Calculated properties

Crystal, Space group, System, Functional, Remark, Result, experiment
Al2BGaN4, "I-42m, #121", +0.8% biaxial strain in the (100) plane, GGA-PBEsol, -, lattice constant c 8.386 Å; density 4.190 g/cm³; mean distance to the nearest neighbour 1.726 Å; shortest distance from Ga to its first shell of neighbours 1.975 Å; longest distance from Ga to its first shell of neighbours 1.975 Å; strain normal to the (100) plane -0.772 %, -
AlB2-type YB2, P6/mmm, +0.75% biaxial strain in the (10-10) plane, GGA-PBEsol, -, lattice constant c 3.850 Å; density 5.109 g/cm³; mean distance to the nearest neighbour 2.152 Å; shortest distance from B to its first shell of neighbours 1.880 Å; longest distance from B to its first shell of neighbours 1.903 Å; strain normal to the (10-10) plane -0.261 %, "unstrained YB2 (AlB2 type, P6/mmm): a = 3.304, c = 3.846 Å, density = 5.05 g/cm³ (calculated from the unit cell)"
Na3As-type Li3P, -, -, r²SCAN, -, lattice constant c 7.549 Å; density 1.482 g/cm³, "a = 4.273, c = 7.595 Å (Na3As type), density = 1.43 g/cm³ (Na3As type, 298 K)"
Zr-Ni compound Zr2Ni, "I4/mcm, #140", +2.4% uniaxial strain along [100], GGA-PBEsol, -, lattice constant c 5.124 Å; density 7.510 g/cm³; mean distance to the nearest neighbour 2.660 Å; shortest distance from Ni to its first shell of neighbours 2.562 Å; longest distance from Ni to its first shell of neighbours 2.761 Å; mean transverse strain -0.940 %, "unstrained Zr2Ni (I4/mcm): density = 7.234 g/cm³ (single crystal, 293 K); unstrained Zr2Ni (CuAl2 type, I4/mcm): a = 6.49, c = 5.27 Å"
AlAs2B, "P-4m2, #115", +1% uniaxial strain along [100], GGA-PBEsol, -, lattice constant c 5.405 Å; density 4.292 g/cm³; mean distance to the nearest neighbour 2.219 Å; shortest distance from Al to its first shell of neighbours 2.404 Å; longest distance from Al to its first shell of neighbours 2.410 Å; mean transverse strain -0.181 %, -
AlB2N2P, "I-4m2, #119", -1.2% uniaxial strain along [100], GGA-PBEsol, -, lattice constant c 12.72 Å; density 3.226 g/cm³; mean distance to the nearest neighbour 1.758 Å; shortest distance from B to its first shell of neighbours 1.692 Å; longest distance from B to its first shell of neighbours 1.908 Å; mean transverse strain 0.194 %, -
CdSeTe2Zn2, "I-4m2, #119", -, GGA-PBEsol, doubtful, lattice constant c 18.26 Å, -
N2SiZn, "P3m1, #156", -1% biaxial strain in the (10-10) plane, GGA-PBEsol, -, lattice constant c 5.154 Å; density 4.902 g/cm³; mean distance to the nearest neighbour 1.771 Å; shortest distance from N to its first shell of neighbours 1.648 Å; longest distance from N to its first shell of neighbours 2.055 Å; strain normal to the (10-10) plane 0.714 %, -